C12H16BrNO3 (P-1) was studied in r2SCAN+rVV10, where its mean Bader charge on carbon atoms equals 0.35 e, its mean Bader charge on hydrogen atoms equals 0.05 e, its mean Bader charge on oxygen atoms equals -1.20 e, its mean Bader charge on nitrogen atoms equals -1.24 e and its mean Bader charge on bromine atoms equals -0.17 e.
Within DFT-r2SCAN, CaPtZnGa2 (Imm2) is found to have a mean Bader charge on calcium atoms of 1.44 e, a mean Bader charge on platinum atoms of -1.44 e, a mean Bader charge on zinc atoms of 0.15 e and a mean Bader charge on gallium atoms of -0.07 e.
NpGdSe4 (Imm2) was studied in r2SCAN+rVV10, where its mean Bader charge on gadolinium atoms equals 1.82 e, its mean Bader charge on neptunium atoms equals 1.83 e and its mean Bader charge on selenium atoms equals -0.91 e.
Within DFT-r2SCAN, Ga2Mo3O12 (gallium molybdate) (Pbcn) is found to have a mean Bader charge on gallium atoms of 2.13 e, a mean Bader charge on molybdenum atoms of 2.79 e and a mean Bader charge on oxygen atoms of -1.05 e.
ordered Mo2In0.5Ga0.5C (P-6m2) was studied in DFT-r2SCAN, where its mean Bader charge on molybdenum atoms equals 0.83 e, its mean Bader charge on indium atoms equals -0.12 e, its mean Bader charge on gallium atoms equals -0.26 e and its mean Bader charge on carbon atoms equals -1.48 e.
Sn3LiCl7 (C2221) was studied in r2SCAN+rVV10, where its mean Bader charge on lithium atoms equals 0.91 e, its mean Bader charge on tin atoms equals 1.34 e and its mean Bader charge on chlorine atoms equals -0.71 e.
Within DFT-r2SCAN, Pt5Mg2Ge (Pbam) is found to have a mean Bader charge on magnesium atoms of 1.65 e, a mean Bader charge on platinum atoms of -0.78 e and a mean Bader charge on germanium atoms of 0.58 e.
Within DFT-r2SCAN, MgIn6Ga2 (Immm) is found to have a mean Bader charge on magnesium atoms of 1.32 e, a mean Bader charge on indium atoms of -0.17 e and a mean Bader charge on gallium atoms of -0.15 e.
EuK2SiSe5 (P21/c) was studied in r2SCAN+rVV10, where its mean Bader charge on potassium atoms equals 0.81 e, its mean Bader charge on europium atoms equals 1.49 e, its mean Bader charge on silicon atoms equals 2.22 e and its mean Bader charge on selenium atoms equals -1.07 e.
SnPbSrBr6 (P42nm) was studied in r2SCAN+rVV10, where its mean Bader charge on strontium atoms equals 1.60 e, its mean Bader charge on lead atoms equals 1.23 e, its mean Bader charge on tin atoms equals 1.24 e and its mean Bader charge on bromine atoms equals -0.68 e.
HgGeSe (P21/m) was studied in r2SCAN+rVV10, where its mean Bader charge on mercury atoms equals 0.01 e, its mean Bader charge on germanium atoms equals 0.68 e and its mean Bader charge on selenium atoms equals -0.69 e.
Within DFT-r2SCAN, Eu2Ba3Si2N6 (C2/c) is found to have a mean Bader charge on barium atoms of 1.35 e, a mean Bader charge on europium atoms of 1.42 e, a mean Bader charge on silicon atoms of 3.07 e and a mean Bader charge on nitrogen atoms of -2.17 e.
Within DFT-r2SCAN, AgTi3C (Pm-3m) is found to have a mean Bader charge on titanium atoms of 1.43 e, a mean Bader charge on silver atoms of -1.94 e and a mean Bader charge on carbon atoms of -2.34 e.
Within DFT-r2SCAN, Ag8Zn4Ga (C2/m) is found to have a mean Bader charge on silver atoms of -0.16 e, a mean Bader charge on zinc atoms of 0.29 e and a mean Bader charge on gallium atoms of 0.13 e.
Ba6PdAg5 (Cmmm) was studied in DFT-r2SCAN, where its mean Bader charge on barium atoms equals 1.14 e, its mean Bader charge on palladium atoms equals -1.43 e and its mean Bader charge on silver atoms equals -1.08 e.
Within r2SCAN+rVV10, ThP2O6F2 (P-3m1) is found to have a mean Bader charge on thorium atoms of 3.00 e, a mean Bader charge on phosphorus atoms of 3.92 e, a mean Bader charge on oxygen atoms of -1.52 e and a mean Bader charge on fluorine atoms of -0.84 e.